DFT results

dimerized Si(100)-(2×1) with one terminal Si-F bond per dimer atom, etch step F2(g) → F (on a further Si and a further Si) + F (on the site's neighbour Si), with the surface's Si-Si parted (the first reaction of F2 near the Si-Si dimer bond of (*O)2(*SiF)SiF; O inserted in two of its back bonds), lateral cell size: 1.18 nm² by r2SCAN+rVV10 => zero-point correction to the activation barrier (from the adsorbed state) -0.02 eV, zero-point correction to the transition-state energy (relative to the separated reactants) 0.00 eV, zero-point correction to the adsorption energy before reaction 0.02 eV, zero-point correction to the reaction energy (from the separated reactants to the product) 0.04 eV
clean monoclinic HfO2(-111) surface, ligand transfer O* + SO2Cl2 → O-SO2Cl* + Cl*, which hands Cl to a top Hf atom (originally bonded to 6 O), in-plane supercell area: 1.31 nm2 by r2SCAN+rVV10 => zero-point correction to the activation barrier (from the adsorbed state) -0.01 eV, zero-point correction to the transition-state energy (relative to the separated reactants) 0.02 eV, zero-point correction to the adsorption energy before reaction 0.04 eV
a-SiO2 with 4.1 OH/nm², reaction O-H* + O-GaMe2* → (O)2GaMe* + CH4 (later ligand exchange; following O-H* + GaMe3 → O-GaMe2* + CH4; the grafted Ga is bonded to one O and one OH of the surface), 1.45 nm² simulation cell by r2SCAN+rVV10 (remark: one patch of a glass that a learned potential made) => zero-point correction to the activation barrier -0.13 eV, zero-point correction to the reaction energy (to the separated products) -0.04 eV
clean Si(001) 2×1 surface terminated by two atomic layers of Ge, reaction PH3(g) → PH2* + H* (dissociative adsorption) at the two atoms of one dimer (bare Ge and bare Ge), 2.36 nm² simulation cell by r2SCAN+rVV10 => zero-point correction to the activation barrier (from the adsorbed state) -0.11 eV, zero-point correction to the transition-state energy (relative to the separated reactants) -0.02 eV, zero-point correction to the adsorption energy before reaction 0.08 eV, zero-point correction to the reaction energy (from the separated reactants to the product) 0.04 eV
H-covered Ge(110) with one adatom bound to each topmost Ge, etch step (*Ge)(*GeH)2GeH + HBr(g) → (*Ge)(*GeH)2GeBr + H2(g) (HBr replacing H), lateral cell size: 1.36 nm² by r2SCAN+rVV10 => zero-point correction to the activation barrier (from the adsorbed state) -0.02 eV, zero-point correction to the transition-state energy (relative to the separated reactants) 0.00 eV, zero-point correction to the adsorption energy before reaction 0.02 eV, zero-point correction to the reaction energy (from the separated reactants to the separated products) -0.07 eV
β-phase Si3N4(0001) with surface densities of 6.0 nm⁻² for fluorine and 6.0 nm⁻² for NH, ligand transfer F* + Al(CH3)3 → CH3* + AlF(CH3)2, which hands CH3 to a top Si atom (originally bonded to 3 N and 1 F), in-plane supercell area: 1.50 nm2 by r2SCAN+rVV10 => zero-point correction to the activation barrier (from the adsorbed state) 0.05 eV, zero-point correction to the transition-state energy (relative to the separated reactants) 0.11 eV, zero-point correction to the adsorption energy before reaction 0.06 eV, zero-point correction to the reaction energy (from the separated reactants to the separated products) 0.05 eV
otherwise H-terminated 4H-SiC(000-1), reaction H(g) + F* → HF(g) (abstraction by a radical) at a surface C atom, hydrogen attached to an adjacent carbon atom, in-plane cell area 0.98 nm² by r2SCAN+rVV10 => zero-point correction to the activation barrier (from the adsorbed state) -0.02 eV, zero-point correction to the transition-state energy (relative to the separated reactants) 0.01 eV, zero-point correction to the adsorption energy before reaction 0.03 eV, zero-point correction to the reaction energy (from the separated reactants to the separated products) 0.18 eV